Calculated properties

1. rhombohedral platinum ditelluride (PtTe$_2$) (R$\bar{3}$m, no. 166): r²SCAN+rVV10 electronic DOS at the Fermi energy 0.24 per eV per atom
2. monoclinic Nb$_6$TeSe$_2$ (C2/m, no. 12): r²SCAN+rVV10 electronic DOS at the Fermi energy 0.66 per eV per atom
3. tetragonal BiGa$_4$Au$_3$Ba$_2$ (P$\bar{4}$m2, no. 115): r2SCAN electronic DOS at the Fermi energy 0.33 per eV per atom
4. Ca2ScRh5Ge2 (P4/mbm): r2SCAN electronic DOS at the Fermi energy 0.33 per eV per atom
5. TaRh2Ir (P4/mmm): r2SCAN electronic DOS at the Fermi energy 0.39 per eV per atom
6. Fe6RhSi (P4/mmm): r2SCAN electronic DOS at the Fermi energy 0.70 per eV per atom
7. monoclinic Pa$_2$ThLa$_3$N$_6$ (C2/m, no. 12): r2SCAN electronic DOS at the Fermi energy 0.36 per eV per atom
8. monoclinic Y$_4$AsS$_2$ (C2/m, no. 12): r2SCAN electronic DOS at the Fermi energy 0.45 per eV per atom
9. orthorhombic AlIn$_2$Mg$_3$ (Cmmm, no. 65): r2SCAN electronic DOS at the Fermi energy 0.36 per eV per atom
10. orthorhombic Rh$_5$NiZr$_2$ (Pbam, no. 55): r2SCAN electronic DOS at the Fermi energy 0.80 per eV per atom
11. tetragonal Ag$_3$Y$_5$ (P4/mmm, no. 123): r2SCAN electronic DOS at the Fermi energy 0.62 per eV per atom
12. orthorhombic Sn$_2$AlLa$_3$ (Pnma, no. 62): r2SCAN electronic DOS at the Fermi energy 0.53 per eV per atom
13. hexagonal AlCu$_3$Ti$_2$ (P6$_3$/mmc, no. 194): r2SCAN electronic DOS at the Fermi energy 0.56 per eV per atom
14. YAu7Zn5 (Imm2): r2SCAN electronic DOS at the Fermi energy 0.32 per eV per atom
15. tetragonal GaAg$_3$Sc$_4$ (P4/mmm, no. 123): r2SCAN electronic DOS at the Fermi energy 0.69 per eV per atom
16. orthorhombic ZnPd$_{14}$As (Amm2, no. 38): r2SCAN electronic DOS at the Fermi energy 1.03 per eV per atom
17. rhombohedral VTi$_3$S$_8$ (R$\bar{3}$m, no. 166): r²SCAN+rVV10 electronic DOS at the Fermi energy 0.29 per eV per atom
18. Zr10Bi3Sb3 (P-62m): r2SCAN electronic DOS at the Fermi energy 0.79 per eV per atom
19. tetragonal Al$_3$CoSc$_4$ (P4/mmm, no. 123): r2SCAN electronic DOS at the Fermi energy 0.36 per eV per atom
20. MoFe14Ge (Cmmm): r2SCAN electronic DOS at the Fermi energy 0.62 per eV per atom
21. orthorhombic Al$_2$CuW (Cmmm, no. 65): r2SCAN electronic DOS at the Fermi energy 0.36 per eV per atom
22. TbIr2B2 (Fddd): r2SCAN electronic DOS at the Fermi energy 0.41 per eV per atom
23. orthorhombic GaMgSr$_3$ (Cmcm, no. 63): r2SCAN electronic DOS at the Fermi energy 0.69 per eV per atom
24. rhombohedral PdRh$_2$CoLa$_6$ (R3, no. 146): r2SCAN electronic DOS at the Fermi energy 0.76 per eV per atom